r²SCAN run on orthorhombic CrVW (space group Fmm2, No. 42) finished: DOS near EF (about ±0.4 eV) = 0.566 states/eV per atom, maximum phonon frequency at Γ (simulation cell) = 345.1 cm-1, mixing enthalpy with respect to I4/mmm V2W and I4/mmm Cr2W = -74.40 meV/atom
r2SCAN+rVV10 run on Ta10VMo (space group C2/m) finished: DOS near EF (about ±0.4 eV) = 1.198 states/eV per atom
HSE run on tetragonal CaNbO3 (space group I4/mcm, No. 140) finished: DOS near EF (about ±0.4 eV) = 0.251 states/eV per atom, maximum phonon frequency at Γ (simulation cell) = 733.7 cm-1
TM run on A15-type GeV3 finished: DOS near EF (about ±0.4 eV) = 1.250 states/eV per atom
GGA-PBEsol run on Cu3Au-type MnPt3 finished: DOS near EF (about ±0.4 eV) = 0.819 states/eV per atom, degree of spin polarisation around EF = 36.50 %, highest spin moment of any atom = 3.770 μ_B; vs measured: ordered moment 3.64 μB (Cu3Au type, for Mn)
MS-B86bl run on NbSi5C6 (space group P3m1) finished: DOS near EF (about ±0.4 eV) = 0.188 states/eV per atom
HSE run on tetragonal Ag2InSm (space group I4/mmm, No. 139) finished: DOS near EF (about ±0.4 eV) = 0.777 states/eV per atom, highest spin moment of any atom = 5.234 μ_B
r²SCAN run on InGaAl4N2As4 (space group Cm) finished: DOS near EF (about ±0.4 eV) = 0.066 states/eV per atom, mixing enthalpy with respect to P3m1 InAl2NAs2 and P3m1 GaAl2NAs2 = -5.559 meV/atom
GGA-PBEsol run on tetragonal NbPt2Zn (space group P4/mmm, No. 123) finished: DOS near EF (about ±0.4 eV) = 0.890 states/eV per atom, maximum phonon frequency at Γ (simulation cell) = 234.1 cm-1, mixing enthalpy with respect to P4/mmm NbPt and P4/mmm ZnPt = 260.6 meV/atom
r²SCAN run on tetragonal AgAu3Ca8 (space group P422, No. 89) (remark: doubtful) finished: DOS near EF (about ±0.4 eV) = 0.700 states/eV per atom
optB88-vdW run on trigonal Mn2Ni9Sn (space group P-3m1, No. 164) finished: DOS near EF (about ±0.4 eV) = 1.053 states/eV per atom, degree of spin polarisation around EF = 2.89 %, highest spin moment of any atom = 3.225 μ_B
LDA run on rhombohedral MoNb3S8 (space group R3m, No. 160) finished: DOS near EF (about ±0.4 eV) = 0.626 states/eV per atom
GGA-PBEsol run on W2Mo2Ge3Si5 (space group P4mm) finished: DOS near EF (about ±0.4 eV) = 0.172 states/eV per atom, modulus of rigidity (Hill average) = 177.7 GPa, E_VRH = 415.7 GPa, c11 = 456.7 GPa, c12 = 60.34 GPa, c13 = 98.00 GPa
GGA-PBEsol run on Ba4PtP (space group P2/m) finished: DOS near EF (about ±0.4 eV) = 0.734 states/eV per atom
r2SCAN+SOC run on rhombohedral Ag3Bi6Ni2Pt (space group R-3, No. 148), +1% biaxial strain in the (0001) plane finished: DOS near EF (about ±0.4 eV) = 0.392 states/eV per atom, total energy per atom referenced to zero strain = 1.586 meV/atom, average in-plane normal stress (+ tensile, − compressive) = 1.067 GPa
optB88-vdW run on orthorhombic AgInSb (space group Ima2, No. 46) (remark: doubtful: the k-mesh, or the interpolation on it, may be too coarse) finished: DOS near EF (about ±0.4 eV) = 0.402 states/eV per atom